Calculated properties

Calculations on SiH3N(CH3)2* → SiH2N(CH3)2* + H* on a RuSi(110) slab (CsCl type, Ru/Si-terminated) with a preadsorbed Si coverage of 14.4 nm⁻² (0.97 nm² cell) with RPBE//rev-vdW-DF2 (remark: the surface itself rearranges; it binds differently on the clean surface) yield an energy of the transition state less that on the clean surface, both relative to the gas of 1.74 eV.
With RPBE//rev-vdW-DF2, we obtain for SiHCl3* → SiHCl2* + Cl* on Br-precovered, Si-terminated tetragonal MoSi2(112) (6.5 Br/nm²) (1.24 nm² cell) (remark: the layer has a lower arrangement that the search missed; the barrier may be too high, as the path starts above the reactants' lowest state; the surface itself rearranges; counts from the reactant's rearranged layer; the top may be too high, as its layer is in a higher form than the reactant's; it binds differently on the clean surface) an energy of the transition state less that on the clean surface, both relative to the gas of 2.76 eV.
Calculations on the reaction Ru(Me-amd)2(CO)2* → Ru(Me-amd)2(CO)* + CO* on Ru(0001) precovered with 1.3 Me-amd per nm² (1.59 nm² cell, Me-amd: N,N'-dimethylacetamidinate) with RPBE//rev-vdW-DF2 (remark: the search may have missed a lower arrangement of the layer; the clean surface was searched harder than the layer) yield an energy of the transition state less that on the clean surface, both relative to the gas of 0.60 eV.
With optB88-vdW//rev-vdW-DF2, we obtain for SiH2Cl2* → SiHCl2* + H* on the Si-terminated tetragonal WSi2(112) surface with 4.0 N(CH3)2/nm² preadsorbed (1.24 nm² cell) (remark: the same calculation in rev-vdW-DF2 missed its lab check on clean surfaces' barriers; the barrier may be too high, as the path starts above the reactants' lowest state; it binds differently on the clean surface) an energy of the transition state less that on the clean surface, both relative to the gas of 0.67 eV.
With RPBE//rev-vdW-DF2, we obtain for the reaction Rh(acac)(cod)* → Rh(cyclo[CCH2CH2CHCHCH2CH2CH])(acac)* + H* on Rh(211) precovered with 7.9 NH per nm² (1.78 nm² cell, acac: acetylacetonate, cod: 1,5-cyclooctadiene) (remark: the surface itself rearranges; the layer rearranges into a higher form than its reference, and a lower one may exist; the clean surface was searched harder than the layer; it binds differently on the clean surface) an energy of the transition state less that on the clean surface, both relative to the gas of 2.43 eV.
Calculations on the reaction Si2Cl6* → SiCl2SiCl3* + Cl* on Si-terminated Mo3Si(110) precovered with 3.0 PF3 per nm² (1.35 nm² cell) with optB88-vdW//rev-vdW-DF2 (remark: the same calculation in rev-vdW-DF2 missed its lab check on clean surfaces' barriers; the layer rearranges into a higher form than its reference, and a lower one may exist; it binds differently on the clean surface; the clean surface's value is doubtful) yield an energy of the transition state less that on the clean surface, both relative to the gas of 0.24 eV.
Calculations on the reaction NiCp2* → Ni(Cp)* + (Cp)* on Ni/Si-terminated NiSi(111) precovered with 3.9 I per nm² (1.54 nm² cell) with RPBE//rev-vdW-DF2 (remark: the layer rearranges into a higher form than its reference, and a lower one may exist; DFT didn't follow the whole path; the clean surface's value is doubtful) yield an energy of the transition state less that on the clean surface, both relative to the gas of 1.24 eV.
With RPBE//rev-vdW-DF2, we obtain for the reaction MoCp(CO)2(NO)* → MoCp(CO)2* + NO* on Mo(321) precovered with 10.8 NH per nm² (1.67 nm² cell) (remark: the barrier may be far too high, as the path may not begin at the reactant's lowest pose; only an estimate, as no saddle converged; it binds differently on the clean surface; the clean surface's value is doubtful) an energy of the transition state less that on the clean surface, both relative to the gas of 5.20 eV.
With r²SCAN+rVV10//rev-vdW-DF2, we obtain for the reaction Ti(N(CH3)2)2Cl2* → Ti(CH3NCH2)(N(CH3)2)Cl2* + H* on Al-terminated γ-TiAl(110) precovered with 3.7 CH3CH(CH2)CH3 per nm² (1.37 nm² cell) (remark: the same calculation in rev-vdW-DF2 missed its lab check on clean surfaces' barriers; the barrier may be too high, as the path starts above the reactants' lowest state; the surface itself rearranges; the energy of spin polarization is rev-vdW-DF2's; the layer rearranges into a higher form than its reference, and a lower one may exist; may include a further rebuilding of the surface; the slab's lower magnetic state isn't used; it binds differently on the clean surface) an energy of the transition state less that on the clean surface, both relative to the gas of 2.67 eV.
Calculations on the transfer of one fluorine atom from IrF6* to the surface, leaving IrF5*, on IrAl(110) (Al/Ir-terminated, 3.9 preadsorbed C2H5/nm²) (1.02 nm² cell) with r²SCAN+rVV10//rev-vdW-DF2 (remark: the same calculation in rev-vdW-DF2 missed its lab check on clean surfaces' barriers; the clean surface's value is doubtful) yield an energy of the transition state less that on the clean surface, both relative to the gas of -0.82 eV.
Calculations on the surface reaction SiH(CH3)3_ads → Si(CH3)3_ads + H_ads on Ir(111) with 7.8 × 10¹⁴ cm⁻² of preadsorbed CH3 (1.03 nm² cell) with rev-vdW-DF2 (remark: this method missed its lab check on clean surfaces' barriers; the barrier may be too high, as the path starts above the reactants' lowest state; the layer rearranges into a higher form than its reference, and a lower one may exist; the clean surface's value is doubtful) yield an energy of the transition state less that on the clean surface, both relative to the gas of 1.46 eV.
With r²SCAN+rVV10//rev-vdW-DF2, we obtain for the decomposition of surface-bound SiH3N(CH3)2 to surface-bound SiH2N(CH3)2 and H on Si-terminated PtSi(011) (b < a < c) bearing an Cl precoverage of 6.3 per nm² (1.58 nm² cell) (remark: the same calculation in rev-vdW-DF2 missed its lab check on clean surfaces' barriers; it binds differently on the clean surface) an energy of the transition state less that on the clean surface, both relative to the gas of 1.81 eV.
With r²SCAN+rVV10//rev-vdW-DF2, we obtain for adsorbed SiH2I2 → adsorbed SiHI2 + adsorbed H on Co/Si-terminated CoSi(100) bearing 2.6 acac ligands per nm² (1.56 nm² cell, acac: acetylacetonate) (remark: the same calculation in rev-vdW-DF2 missed its lab check on clean surfaces' barriers; the slab's lower magnetic state isn't used; the clean surface's cell may differ in width; the clean surface's value is doubtful) an energy of the transition state less that on the clean surface, both relative to the gas of 1.00 eV.
With RPBE//rev-vdW-DF2, we obtain for the reaction SiH3Cl* → SiH2Cl* + H* on Si-terminated NbSi2(10-12) precovered with 3.9 N(CH3)2 per nm² (1.53 nm² cell) (remark: the layer rearranges into a higher form than its reference, and a lower one may exist; it binds differently on the clean surface) an energy of the transition state less that on the clean surface, both relative to the gas of 1.11 eV.
With r²SCAN+rVV10//rev-vdW-DF2, we obtain for the reaction NiCp(NO)* → Ni(cyclo[CCHCHCHCH])(NO)* + H* on Al/Ni-terminated NiAl(110) precovered with 12.8 Al per nm² (0.94 nm² cell) (remark: the same calculation in rev-vdW-DF2 missed its lab check on clean surfaces' barriers; the surface itself rearranges; the barrier may be too low, as DFT didn't follow the whole path; it binds differently on the clean surface) an energy of the transition state less that on the clean surface, both relative to the gas of -0.85 eV.
Calculations on the reaction Si2H6* → 2 SiH3* on Si-terminated IrSi(011) (axes b < a < c) precovered with 7.6 Si per nm² (1.57 nm² cell) with rev-vdW-DF2 (remark: this method missed its lab check on clean surfaces' barriers; it binds differently on the clean surface; the clean surface's value is doubtful) yield an energy of the transition state less that on the clean surface, both relative to the gas of 0.11 eV.
With RPBE//rev-vdW-DF2, we obtain for decomposition of SiH3N(CH3)2* to N(CH3)2* + SiH3* on C54-structured TiSi2(111) with Si termination and a precoverage of 5.9 I/nm² (1.36 nm² cell) (remark: the layer has a lower arrangement that the search missed; the surface itself rearranges; it binds differently on the clean surface; the clean surface's value is doubtful) an energy of the transition state less that on the clean surface, both relative to the gas of 1.61 eV.
Calculations on the reaction Co(tmeda)Cl2* → Co(CH3N(CH3)CH2CHN(CH3)CH3)Cl2* + H* on Si-terminated CoSi2(111) precovered with 5.4 CH3 per nm² (1.49 nm² cell, tmeda: tetramethylethylenediamine) with optB88-vdW//rev-vdW-DF2 (remark: the same calculation in rev-vdW-DF2 missed its lab check on clean surfaces' barriers; the surface itself rearranges; the clean surface was searched harder than the layer; only an estimate, as no saddle converged; the clean surface's value is doubtful) yield an energy of the transition state less that on the clean surface, both relative to the gas of 0.28 eV.
Calculations on the reaction Cu(hfac)(vtms)* → Cu(vtms)* + hfac* on Al-terminated θ-CuAl2(001) precovered with 13.7 H per nm² (1.83 nm² cell, hfac: hexafluoroacetylacetonate, vtms: vinyltrimethylsilane, SiC5H12) with optB88-vdW//rev-vdW-DF2 (remark: the same calculation in rev-vdW-DF2 missed its lab check on clean surfaces' barriers; the surface itself rearranges; the layer rearranges into a higher form than its reference, and a lower one may exist; may include a further rebuilding of the surface; it binds differently on the clean surface) yield an energy of the transition state less that on the clean surface, both relative to the gas of 0.48 eV.
Calculations on the reaction Ta(CH3)3Cl2* → Ta(CH3)2Cl2* + CH3* on Si-terminated TaSi2(10-12) precovered with 7.9 Cl per nm² (1.53 nm² cell) with rev-vdW-DF2 (remark: this method missed its lab check on clean surfaces' barriers; the surface itself rearranges; counts from the reactant's rearranged layer; the top may be too high, as its layer is in a higher form than the reactant's; may include a further rebuilding of the surface; DFT didn't follow the whole path; it binds differently on the clean surface) yield an energy of the transition state less that on the clean surface, both relative to the gas of 1.44 eV.